amorphous SiO2 with 4.1 OH/nm², reaction O-H* + Ru(acac)2(CO)2 → O-Ru(acac)(CO)2* + Hacac (Ru(acac)2(CO)2 = bis(acetylacetonato)dicarbonylruthenium) at a full inhibitor layer of (dimethylamino)trimethylsilane (bound by SiMe3(NMe2) + H* → SiC3H9* + C2H7N; 2.8 per nm²), less one molecule per cell,, surface cell area 1.45 nm²
functional: r²SCAN+rVV10
remark: one patch of a glass that a learned potential made; the slab has a lower form
reacting H-O distance at the transition state (shorter of two): 1.15 Å
reacting H-O distance at the transition state (longer of two): 1.26 Å
reacting Ru-O distance at the transition state (shortest of 3): 2.11 Å
reacting Ru-O distance at the transition state (longest of 3): 3.53 Å